Calculated properties

r2SCAN meta-GGA gives Ag2CdGeTe4 (I-4) (temperature: 900, phases: crystal) a volume of the crystal at 900 K from ab initio molecular dynamics of 33.19 Å^3/atom.

r2SCAN meta-GGA predicts that tetragonal ordered Hg₀.₅Zn₀.₅Te (I4̄2d) (temperature: 900, phases: crystal) has a volume of the crystal at 900 K from ab initio molecular dynamics of 32.86 Å^3/atom.